Simulation summary

Formula & Symmetry & Case & experiment & Method & Remark & Result \\
\hline
ordered Cd$_{0.8}$Hg$_{0.2}$S$_{0.2}$Te$_{0.8}$ & R3m, rhombohedral & (11$\bar{2}$0) slab, 6.8 Å thick film & - & EV93 & - & ionisation energy 4.97 eV \\
FePd$_{2}$Ni$_{6}$ & C2/m, monoclinic & (100) slab, 10.2 Å thick film & - & PBEsol & - & total magnetic moment per atom 0.84 μ_B/atom \\
Ru$_{3}$AuAl$_{4}$ & Pmmm, orthorhombic & substitutional Pd on the Ru site (14-fold site), 1/12 substitution & - & SCAN+rVV10 & - & density of states within about 0.4 eV of the Fermi energy 0.198 states/eV per atom \\
ordered Sr$_{4.5}$Ca$_{0.5}$Si$_{3}$ & C2/m, monoclinic & neutral Si self-interstitial, vs. pure elements, 32 atoms/cell & - & r2SCAN & doubtful: it includes the strain energy of another functional's geometry & E$_{form}$ 0.98 eV \\
Bi3SbTe6 & P21/m & (010) surface, 4.3 Å film & - & PBEsol & - & mean distance to the closest neighbouring atom 2.853 angstrom; vertical distance between the film's topmost and bottommost nuclei 3.767 angstrom; separation of the closest pair of atoms 2.809 angstrom \\
LaNbPO & P4/nmm, tetragonal & (100) slab, 10.0 Å thick film & - & HSE06 & - & density of states within about 0.2 eV of the Fermi energy 0.278 states/eV per atom \\
BeGeSb$_{2}$ & I$\bar{4}$2d, tetragonal & - & - & r2SCAN & - & unit-cell parameter a 5.869 angstrom; c-axis lattice parameter 11.79 angstrom; mass density 5.319 g/cm³; mean distance to the closest neighbouring atom 2.499 angstrom; separation of the closest pair of atoms 2.449 angstrom \\
In$_{5}$Ga$_{2}$N$_{7}$ & I$\bar{4}$m2, tetragonal & substitutional Sn on the In site (site 1 of 3), Sn doping level: 10% & - & r2SCAN & - & unit-cell parameter a 3.430 angstrom; c-axis lattice parameter 34.16 angstrom; average nearest-neighbor distance at the 4-coordinate dopant site 2.090 angstrom; ΔV$_{atom}$/V$_{atom}$ 0.433 % \\
YAsS & Pnma, orthorhombic & (010) slab, 3.8 Å thick film & - & LDA & - & ionisation energy 5.34 eV \\
CsMgBi & P4/nmm, tetragonal & (100) slab, 12.5 Å thick film & - & HSE12s & - & theoretical minimum vertical band gap 0.986 eV \\
Sc3Zr2Co2 & C2/m & (001) surface, 22.3 Å film & - & LDA & - & density of states within about 0.2 eV of the Fermi energy 1.252 states/eV per atom \\
ordered LaTe$_{0.75}$S$_{0.25}$ & R$\bar{3}$m, rhombohedral & (11$\bar{2}$0) slab, 8.7 Å thick film & - & PBEsol & - & density of states within about 0.2 eV of the Fermi energy 0.744 states/eV per atom \\
Sc$_{2}$Zn$_{2}$Al & P4/mbm, tetragonal & - & - & PBEsol & doubtful & density of states within about 0.2 eV of the Fermi energy 0.633 states/eV per atom \\
AuAg & P$\bar{3}$m1, trigonal & - & - & LDA (VWN) & - & density of states within about 0.2 eV of the Fermi energy 0.291 states/eV per atom; average v$_{F}$ 12.52 10⁵ m/s \\
ordered Cd$_{0.75}$Zn$_{0.25}$Se$_{0.5}$Te$_{0.5}$ & Pmm2, orthorhombic & - & - & HSE06 & - & theoretical maximum gap around the Fermi energy 1.347 eV; theoretical occupied-unoccupied gap 1.347 eV \\
Ag & Fm$\bar{3}$m, cubic & - & - & r²SCAN+SOC & - & density of states within about 0.2 eV of the Fermi energy 0.260 states/eV per atom; average v$_{F}$ 14.69 10⁵ m/s \\
Hf$_{4}$SnC$_{2}$As & P$\bar{6}$m2, hexagonal & - & - & MS-B86bl & - & density of states within about 0.4 eV of the Fermi energy 0.322 states/eV per atom \\
ordered ZnS$_{0.25}$Te$_{0.75}$ & I$\bar{4}$2m, tetragonal & (100) slab, 5.9 Å thick film & - & PBEsol & - & ionisation energy 5.43 eV \\
Cr$_{3}$Si & Pm$\bar{3}$n, cubic & substitutional Sn on the Si site, 1/8 substitution & - & r2SCAN & - & density of states within about 0.4 eV of the Fermi energy 0.674 states/eV per atom \\
GeSiO4 & P-421m & (001) surface, 5.6 Å film & - & r2SCAN & - & ionisation energy 8.38 eV \\
beta-Nb$_{2}$C & P$\bar{3}$1m, trigonal & substitutional Ce on the Nb site, 1/18 substitution & - & r²SCAN+SOC & doubtful: it includes the strain energy of another functional's geometry & energy of substitution 2.50 eV \\
NiAl$_{2}$O$_{4}$ & I4$_{1}$/amd, tetragonal & substitutional In on the Al site, 1/8 substitution & - & HSE06 & - & total magnetic moment per cell 8 μB; largest local spin magnetic moment μ$_{spin}$ 1.728 μB \\
chalcopyrite ZnSiAs$_{2}$ & - & - & band gap 1.74 eV (chalcopyrite, 300 K) & DD-r²SCANH & - & theoretical maximum gap around the Fermi energy 1.794 eV; theoretical occupied-unoccupied gap 1.794 eV \\
CoPd$_{4}$Al$_{5}$ & P4/mmm, tetragonal & (110) slab, 6.3 Å thick film & - & HSE06 & - & total magnetic moment per atom 0.13 μ_B/atom \\